r²SCAN predicts that Ti2Sb (I4/mmm, tetragonal) has a crystal density of 6.31 g/cm³, an energy relative to competing phases of -29 meV/atom, an atomisation energy per atom of 4.50 eV per atom and a density of states at the Fermi level of 0.72 per eV per atom.
r²SCAN predicts that Co2Al9 (P2_1/c, monoclinic) has a crystal density of 3.71 g/cm³, an energy relative to competing phases of -17 meV/atom, an atomisation energy per atom of 4.08 eV per atom and a density of states at the Fermi level of 0.23 per eV per atom. Experiment gives Co2Al9 (P21/c) a density of 3.572 g/cm³ (X-ray) and a cohesive energy of 3.88 eV per atom (derived from measured elemental cohesive energies and formation heat).
r2SCAN+rVV10 predicts that PbInF7 (P2_1, monoclinic) has an effective mass of electrons of 0.49 m₀.
VASP (PBEsol with hybrid band edges) gives a crystal of GeO2 grown under hydrogen at 10^0 bar, anion share 1 and a temperature of 1000 °C, with aluminum doping of 10^15.6 per cm³ (remark: hydrogen from H2 or its compound with the anion, whichever gives it the lower chemical potential) an acceptor binding energy of 0.313 eV.
r²SCAN predicts that Cs3Mg2F7 (I4/mmm, tetragonal) has a calculated direct band gap of 7.61 eV.
Our DFT code (PBEsol) predicts that Ru: the Ru(0001) surface with 1 F and 2 Ru added, structure 11f79f has an energy relative to the starting structure of -0.54 eV.
r²SCAN gives RbBaScSi2O7 (P2_1/m, monoclinic) an atomic volume of 14.1 A^3/atom.
PBE+U predicts that Ag(100)|NiO|MgO|NiO has a surface work function of 3.65 eV, an E_ord of 83.9 meV, an overlayer stress of -1.57 N/m and a work of separation of 0.483 J/m^2.
r2SCAN+rVV10 gives the Hf2Se (0001) surface (P-3m1, trigonal) a surface energy per unit area of 1.32 J/m^2.
r2SCAN+rVV10 gives TlPb2BiO4 (Cmm2) a ΔE_f of -1.18 eV per atom.
HSE predicts that Mg2Zn5Ge4TeO18 (P3, trigonal) has a calculated direct band gap of 4.32 eV.
r2SCAN+rVV10 predicts that Zn3BeS4 (R3m, rhombohedral) has a ΔE_f of -1.00 eV per atom.
r2SCAN+U gives CoAlO3 (R-3, rhombohedral) a calculated electronic band gap of 3.12 eV.
derived from our DFT code (HSE06), and from the study of doping limits (r2SCAN+rVV10, against HSE06's band edges) gives Mg4Te3Se (P-4m2) an energy difference between the n-type and p-type doping limits of 3.11 eV.
r2SCAN+rVV10 gives Y2OsHg (Fm-3m, cubic) a crystal density of 10.82 g/cm³, an atomisation energy per atom of 4.82 eV per atom and a density of states at the Fermi level of 0.50 per eV per atom.
r²SCAN gives Si: the Si(001) surface with 2 N and 2 H added, structure 18f26c an energy relative to the starting structure of -2.46 eV.